DFT results

crystal	symmetry	system	method	remark	theoretical Eg^dir [eV]	measured
Ga5InSb6	No. 146	-2% biaxial strain in the (0001) plane	GW (G0W0@r2SCAN)	-	0.716	-
ordered Mg0.2Zn0.8Se0.4Te0.6	No. 119	+2.4% uniaxial strain along [001], other dimensions held	r²SCAN	-	1.588	-
geikielite (MgTiO3)	R-3	-	r2SCAN+D3(BJ)	-	4.074	band gap = 3.7 eV (geikielite)
sphalerite TeZn	-	+0.75% shear strain between [110] and [001]	LDA (VWN)	-	0.969	unstrained TeZn (F-43m): band gap = 2.26 eV (298 K)
AlBP2	No. 31	-	HSE06	-	1.369	-
C4Si3Ti	No. 160	-	HSEsol	-	2.310	-
Au2S4SiZn	No. 31	-	PBEsol+D3	doubtful: this method may have relaxed the cell to another structure than the given one	1.053	-
tetragonal S2Si	-	-	HSEsol	-	4.220	-
BiI2PTe2	No. 6	-	PBEsol+D3	-	0.722	-
Zn2SiO4	I-42d	at 9 GPa	HSE06	-	5.037	Zn2SiO4 (willemite, R-3) at ambient pressure: band gap = 5.4 eV
BrF3PdRbTl	No. 6	-2% biaxial strain in the (001) plane	DD-r2SCANH	-	4.317	-
Al3AsPSb	No. 8	-	CAM-B3LYP	-	4.297	-
BeCdSe2	No. 8	-	HSE12	-	2.772	-
InLuS2	No. 194	-	rev-vdW-DF2	-	1.817	-
MgO5TiZr	No. 36	at 8 GPa	PBEsol	-	3.480	-
wurtzite MgTe	No. 186	at 2 GPa	r²SCAN	-	3.400	MgTe (β, wurtzite, P63mc) at ambient pressure: band gap = 3.49 eV (direct)